C49 titanium disilicide, (001) surface plane, 5.3 Å thick / DFT (r2SCAN) / mean distance to the nearest neighbour 2.476 Å / distance between the film's outermost nuclei 3.773 Å / shortest distance between two atoms 2.352 Å
beta-silicon nitride, v(N)⁰ center (site 1 of 2), 42-site supercell, μ_Si at the Si-rich limit / DFT (LDA) (remark: doubtful: it includes the strain energy of another functional's geometry) / formation energy 3.88 eV